the gas-phase reaction Sc(NiPr2)3 → ScH(NiPr2)2 + iPrN=CMe2
functional: ωB97M(2)//PBE0-D3(BJ)
remark: not checked against measurements; the saddle lies below the separated products
ΔH‡_298K for a single step: 89.6 kJ/mol